First-principles data

r²SCAN gives Zn2Sr2AsP2 (space group C2/m) a calculated logarithmic volume derivative of the minimum direct bandgap of 0.12 eV and a bulk modulus (K) of 59.1 GPa.

r²SCAN predicts that PbN3Cl (space group P2_1/m) has a calculated logarithmic volume derivative of the minimum direct bandgap of 0.33 eV and a bulk modulus (K) of 44.7 GPa.

r²SCAN+rVV10 gives BaPdTe (space group I41md) a calculated logarithmic volume derivative of the minimum direct bandgap of -2.88 eV and a bulk modulus (K) of 58.8 GPa.

r²SCAN predicts that Ag2TiF6 (space group P-31m) has a calculated logarithmic volume derivative of the minimum direct bandgap of 2.59 eV and a bulk modulus (K) of 63.0 GPa.

r²SCAN+U+rVV10 predicts that MoO(PO4) (space group P4/n) has a calculated logarithmic volume derivative of the minimum direct bandgap of 3.12 eV, a slope of ln(magnetic moment) vs. ln(volume) of 0.06 and a bulk modulus (K) of 59.1 GPa.

r²SCAN gives Ag3VF8 (space group C222) a calculated logarithmic volume derivative of the minimum direct bandgap of 3.22 eV, a slope of ln(magnetic moment) vs. ln(volume) of -2.97 and a bulk modulus (K) of 15.4 GPa.

r²SCAN+U gives CrO5P (space group P-1) a calculated logarithmic volume derivative of the minimum direct bandgap of 0.83 eV, a slope of ln(magnetic moment) vs. ln(volume) of 0.08 and a bulk modulus (K) of 39.2 GPa.

r²SCAN predicts that ZrSi2O6 (space group C2/c) has a calculated logarithmic volume derivative of the minimum direct bandgap of -2.85 eV and a bulk modulus (K) of 99.3 GPa.

r²SCAN+rVV10 gives MnMgSe2 (space group R3m) a calculated logarithmic volume derivative of the minimum direct bandgap of -2.65 eV, a slope of ln(magnetic moment) vs. ln(volume) of 0.15 and a bulk modulus (K) of 52.7 GPa.

r²SCAN predicts that ZnGeAsP (space group I2_12_12_1) has a calculated logarithmic volume derivative of the minimum direct bandgap of -6.70 eV and a bulk modulus (K) of 76.9 GPa.

r²SCAN predicts that LiGeNbO5 (space group Pnma) has a calculated logarithmic volume derivative of the minimum direct bandgap of -0.38 eV and a bulk modulus (K) of 101 GPa.

r²SCAN predicts that AlSnO4B (space group Pnma) has a calculated logarithmic volume derivative of the minimum direct bandgap of 9.02 eV and a bulk modulus (K) of 94.9 GPa.

r²SCAN predicts that Ag2BO2F (space group Cmcm) has a calculated logarithmic volume derivative of the minimum direct bandgap of -5.62 eV and a bulk modulus (K) of 10.5 GPa.

r²SCAN+rVV10 gives DyTlSe2 (space group R-3m) (remark: 4f levels left out) a calculated logarithmic volume derivative of the minimum direct bandgap of 0.96 eV and a bulk modulus (K) of 46.6 GPa.

r²SCAN+U gives V3MgO4F4 (space group Pm) a calculated logarithmic volume derivative of the minimum direct bandgap of 1.04 eV, a slope of ln(magnetic moment) vs. ln(volume) of 0.13 and a bulk modulus (K) of 74.0 GPa.

r²SCAN gives PtZnF6 (space group P-31c) a calculated logarithmic volume derivative of the minimum direct bandgap of -2.32 eV and a bulk modulus (K) of 51.0 GPa.